Within HSE06//r2SCAN+rVV10, the reaction O(surface) + 2 HCl(g) → 2 Cl(surface) + H2O(g) on initially bare monoclinic WO3(001), after replacing 0.9 O per nm² by 2 Cl each (1.08 nm² cell) (remark: not checked against measurements) is found to have an integral reaction energy at this coverage, averaged from zero coverage of 0.11 eV.
Within rev-vdW-DF2//r2SCAN+rVV10, the reaction HCl(g) → HCl(surface, split or whole) on monolayer-H-terminated 4H-SiC(0001̄), one H per surface C atom, after adsorbing 4.1 HCl per nm² (surface unit cell of 0.98 nm²) (remark: r2SCAN+rVV10 missed its lab check on metals; a rebuilt layer, which a real surface needn't reach; on the hexagonally stacked one of this polytype's two terraces) is found to have an integral reaction energy at this coverage, averaged from zero coverage of -0.59 eV and a ΔEr averaged over the coverage interval starting at 3.1 nm⁻² and ending at this coverage of -0.45 eV.
The reaction HBr(g) → HBr(surface, split or whole) on initially clean β-Si₃N₄(101̄0) surface after adsorption of 6.8 HBr molecules per nm² (surface unit cell of 1.32 nm²) was studied in r2SCAN+rVV10 (remark: not checked against measurements; a rebuilt layer, which a real surface needn't reach), where its integral reaction energy at this coverage, averaged from zero coverage equals -2.66 eV and its ΔEr averaged over the coverage interval starting at 4.5 nm⁻² and ending at this coverage equals -0.63 eV.
Within HSE06//r2SCAN+rVV10, the reaction 1/2 F2(g) → F(surface) on F-covered GaAs(110) at a coverage of 8.9 F atoms/nm², starting from the clean surface (surface unit cell of 1.35 nm²) (remark: r2SCAN+rVV10 missed its lab check on metals; a rebuilt layer, which a real surface needn't reach) is found to have an integral reaction energy at this coverage, averaged from zero coverage of -3.36 eV and a ΔEr averaged over the coverage interval starting at 5.9 nm⁻² and ending at this coverage of -3.18 eV.
The reaction O(surface) + 2 HF(g) → 2 F(surface) + H2O(g) on hexagonal La₂O₃(0001), originally bare, after O-to-F substitution of 3.3 O per nm² at 2 F per replaced O (surface unit cell of 1.20 nm²) was studied in r2SCAN+rVV10 (remark: not checked against measurements; a rebuilt layer, which a real surface needn't reach), where its integral reaction energy at this coverage, averaged from zero coverage equals -3.17 eV and its ΔEr averaged over the coverage interval starting at 1.7 nm⁻² and ending at this coverage equals -3.67 eV.
Within RPBE//r2SCAN+rVV10, the reaction Cl(g) → Cl(surface) on Cl adsorbed on clean Au(111), coverage 6.9 nm⁻² (surface unit cell of 0.87 nm²) (remark: r2SCAN+rVV10 missed its lab check; a rebuilt layer, which a real surface needn't reach) is found to have an integral reaction energy at this coverage, averaged from zero coverage of -1.83 eV.
The reaction I(g) → I(surface) on I adsorbed on clean Ru(101̄0), coverage 8.7 nm⁻² (surface unit cell of 0.92 nm²) was studied in r2SCAN+rVV10 (remark: this method missed its lab check; its electronic state is in doubt; r2SCAN+rVV10's magnetism here may be an artefact), where its integral reaction energy at this coverage, averaged from zero coverage equals -3.15 eV.
Within HSE06//r2SCAN+rVV10, the reaction HF(g) → HF(surface, split or whole) on initially bare (110)-oriented rutile SnO₂ after a surface uptake of 0.8 × 10¹⁴ HF/cm² (surface unit cell of 1.29 nm²) (remark: not checked against measurements; sensitive to the slab's thickness) is found to have an integral reaction energy at this coverage, averaged from zero coverage of -2.00 eV.